First-principles data

r2SCAN-D4/SMD//B3LYP-D4 predicts that the aqueous cleavage of the Si-O bond of Si(OSiH3)(OH)2-OH (a cluster model of SiO2) by water (3 further explicit waters, in pure water, associative path) (remark: this method missed its lab check) has a G_rel of the reactant complex (RC) at 25 °C, with the infinitely separated reactants set to zero of 5.0 kJ mol⁻¹, a Gibbs energy of activation Δ‡G for TS1 measured from the isolated reactants (formation of the Si-O bond, 25 °C) of 52.3 kJ mol⁻¹, a free energy of intermediate 1 (adduct) at 25 °C with respect to the separated reactants of 49.9 kJ mol⁻¹, a Gibbs free energy change from the separated reactants to the second intermediate, an adduct, at 25 °C of 71.0 kJ mol⁻¹, a Gibbs energy ΔG at 25 °C of the third intermediate (an adduct) referenced to infinitely separated reactants of 46.7 kJ mol⁻¹ and a ΔG(TS4) vs. separated reactants (Si–O cleavage, 25 °C) of 53.3 kJ mol⁻¹. r2SCAN+rVV10 predicts that the reaction O-SiMe(OMe)2* + H2O → O-SiMe(OH)(OMe)* + MeOH (co-reactant's ligand exchange; following O-H* + SiMe(OMe)3 → O-SiMe(OMe)2* + MeOH; the grafted Si is bonded to one O of the surface) on α-cristobalite SiO2(101) surface with 4.9 single silanol groups/nm² (1.63 nm² cell) has a saddle-point distance R(Si···O) of the bond formed in the reaction of 1.80 Å, a H-O distance at the transition state (a bond that the reaction forms, shorter of two) of 1.25 Å, a H-O distance at the transition state (a bond that the reaction forms, longer of two) of 1.40 Å, a transition-state O-H bond length, shorter of the two bonds broken of 1.06 Å, a transition-state O-H bond length, longer of the two bonds broken of 1.17 Å and a saddle-point distance R(Si···O) of the bond broken in the reaction of 1.95 Å. r²SCAN predicts that Pt migration by the vacancy mechanism in NbSi2 in P6222 (on Si's site, paired with a vacancy of Si) has a Bader charge on Pt at the saddle point of -1.38 e, a local magnetic moment on Pt in the transition state of 0 μ_B, a saddle-point relaxation volume of 6.0 Å^3, a closest Pt-Si contact in the saddle-point configuration of 2.47 Å and a closest Pt-Nb contact in the saddle-point configuration of 2.68 Å. HSE06 predicts that a complex of gallium on the hafnium site and nitrogen on the oxygen site in HfZrO4 (hafnium zirconate) in Pc (polar orthorhombic phase, Hf and Zr in alternate (001) planes, charge +1, spin 1/2, on the O site with 2 Hf and 1 Zr at a mean 2.11 Å, about C1 symmetry, nucleus: Zr with 7 O at 2.04 to 2.31 Å, 3.08 Å from the atom with the most spin) (remark: the isotropic part lacks core polarization) has an axial hyperfine parameter b of ⁹¹Zr (defined by A∥ = a + 2b) of -2.75 MHz. HSE06 predicts that C_Si near the SiO2/4H-SiC heterointerface, model 3 with both polar faces (5.1 Å into the amorphous SiO2 from interface 1, the Si face, (0001), of 4H-SiC against SiO2, at a site bonded to 4 O) (remark: one site in one model; shallow levels aren't counted) has a stable charge state q for all Fermi levels in the 4H-SiC gap of 0.00 e. r2SCAN+rVV10 gives an Al atom (in C4H10AlO; bonded to O and C, and to 3 O of the surface) of the adsorbed product of the step O-H* + AlMe2(OiPr) → O-AlMe(OiPr)* + CH4 on OH-terminated β-Ga2O3(010) with 5.8 terminal and 5.8 bridging hydroxyls per nm² (coverage 0.73 per nm²) (remark: the product may have lower forms) a d_Al-O of 1.88 Å, a d_Al-C of 1.99 Å, a closest Al–O contact distance to the surface of 1.81 Å, a longest Al–O bond length to the surface of 1.99 Å and a height relative to the topmost heavy atom of the surface before adsorption of -0.1 Å. PBEsol gives monolayer Ge2STe in the SnS structure, Ge and S on top, Ge and Te at the bottom (in a form with the polar displacement along the diagonal, on its own relaxed lattice) (remark: not checked against measurements; the gap closes away from the polar form, so it's sensitive to the k-mesh) an energy measured from that of the polar phase of 26.46 meV per 4-atom cell. r2SCAN+rVV10 predicts that the etch step ClF3(g) → ClF (on 1 Si) + 2 F (each on 1 Si) (ClF3 breaking its Cl-F bond) on uncovered (0001) surface of beta-phase Si3N4 (1.50 nm² cell) (remark: not checked against measurements; the surface is metastable, as it has a lower form) has a product energy relative to the separated reactants of -8.47 eV. rev-vdW-DF2//r2SCAN+rVV10 gives acetic acid adsorbed on bare Ge(111), with adatoms and rest atoms (2×2) (coverage 0.60 per nm², intact) (remark: the same calculation in r2SCAN+rVV10 missed its lab check; at best metastable, as a reacted form is lower in r2SCAN+rVV10) an adsorption energy, defined as E(adsorbate/surface) − E(surface) − E(free adsorbate) of -0.40 eV. HISS predicts that F on O's site in alpha-quartz GeO2 in P3121 (net spin 0 μB at charge +1 and 1 μB at charge 0) (remark: one charge is never the lowest (negative U)) has an offset ΔQ of the potential energy curve minima for charge states +1 and 0 of 6.68 amu^½ Å and a maximum ionic displacement between the +1 and 0 charge states of 0.78 Å. rev-vdW-DF2 predicts that Al(C2H5)Cl on Al-terminated Ni2Al3(10-11) has a q_Bader(ads) of -0.45 e, an adsorption-induced work function change at a coverage of one adsorbate per 1.21 nm² of 0.25 eV and an ω_max of the adsorbate (harmonic) of 2973 cm-1. HSE06 predicts that V_As near the In0.5Al0.5As/In0.5Ga0.5As(001) interface, with the In0.5Al0.5As pseudomorphic (0.7 Å into the In0.5Ga0.5As from interface 1, at a site bonded to 1 Al + 1 Ga + 2 In) (remark: one site in one model; one charge is only metastable; this method missed its lab check; includes rebonding) has a total mass-weighted displacement, +3/+1 of 18.1 amu^½ Å. r2SCAN molecular dynamics gives one impact of a neutral 75 eV Ar atom on fluorinated monoclinic HfO2(-111), with 18.3 F per nm² (incident along the normal, on a line that passes 1.14 Å from F 1.0 Å above the top and 1.30 Å from Hf 0.5 Å below the top, slab at 0 K) (remark: one trajectory, not a mean) a max. recoil KE of any F slab atom of 11.63 eV. HISS predicts that a complex of a substitutional aluminum atom and a lattice vacancy in diamond (carbon) (net spin 2 μB at charge -1 and 1 μB at charge -2) (remark: this method missed its lab check) has a (−1/−2) CTL above the VBM of 3.14 eV and a (−1/−2) CTL below the CBM of 2.88 eV. DD-r2SCAN gives Nb on Ga's site in zinc-blende GaP in F-43m (in its lowest form at each charge) (remark: not checked against measurements) a (+1/0) CTL above the VBM of 0.50 eV, a pressure coefficient of the (+1/0) charge transition level with respect to the valence band edge of -5 meV/GPa and a rate of change with pressure of EC − ET for the (+1/0) level of -12 meV/GPa. r²SCAN gives Zr on Al's site next to Zr on Al's site in alpha-Al2O3 in R-3c (in its lowest form at each charge) (remark: the supercell may bias an open shell's anisotropy; not checked against measurements) an algebraically smallest eigenvalue of Pij, the elastic dipole tensor, in the +1 charge state with EF at the valence-band edge (positive if the crystal expands) of 33.0 eV, an elastic dipole tensor, middle principal component, q = +1, EF at VBM, positive if the defect expands the lattice of 37.4 eV and an elastic dipole tensor, max. principal value (q = +1, EF at VBM, > 0 for expansion) of 37.4 eV.